DFT results

r2SCAN meta-GGA run on Ir5Cd2SiB2 (P4/mbm) finished: shear elastic modulus = 101 GPa, modulus of elasticity = 268 GPa
r2SCAN+rVV10 run on Zr15Ag2Hg2Sn (P42/m) finished: shear elastic modulus = 60 GPa, modulus of elasticity = 153 GPa
r2SCAN meta-GGA run on VO2(B) (C2/m) finished: shear elastic modulus = 65 GPa, modulus of elasticity = 174 GPa
r2SCAN+rVV10 run on Ba4Sr8Ca4LaAsS16 (I4/m) finished: shear elastic modulus = 34 GPa, modulus of elasticity = 84 GPa
r2SCAN meta-GGA run on NaNbTe2 (P63/mmc) finished: shear elastic modulus = 32 GPa, modulus of elasticity = 79 GPa
r2SCAN+rVV10 run on AgCuGaAlS4 (P2221) finished: shear elastic modulus = 27 GPa, modulus of elasticity = 72 GPa
r2SCAN meta-GGA run on Ra2Ba2CuAsS3 (P63/mmc) finished: shear elastic modulus = 26 GPa, modulus of elasticity = 66 GPa
r2SCAN+D4 run on AlGeS (R-3m) finished: shear elastic modulus = 25 GPa, modulus of elasticity = 62 GPa
r2SCAN+rVV10 run on NaSnP (R-3m) finished: shear elastic modulus = 27 GPa, modulus of elasticity = 66 GPa
r2SCAN meta-GGA run on Sc13S16 (R-3m) finished: shear elastic modulus = 46 GPa, modulus of elasticity = 114 GPa
r2SCAN meta-GGA run on TiTaPd6 (P63/mmc) finished: shear elastic modulus = 92 GPa, modulus of elasticity = 241 GPa
r2SCAN meta-GGA run on FePd6Cu (Fm-3m) finished: shear elastic modulus = 56 GPa, modulus of elasticity = 153 GPa
r2SCAN meta-GGA run on tin diselenide (SnSe2) (Pna21) finished: shear elastic modulus = 9 GPa, modulus of elasticity = 23 GPa
r2SCAN+rVV10 run on Ba2BiInS5 (Cmc21) finished: shear elastic modulus = 23 GPa, modulus of elasticity = 60 GPa
r2SCAN meta-GGA run on Mn3VON3 (R3m) finished: shear elastic modulus = 49 GPa, modulus of elasticity = 131 GPa
r2SCAN+rVV10 run on Ba3Pt2 (R-3) finished: shear elastic modulus = 13 GPa, modulus of elasticity = 35 GPa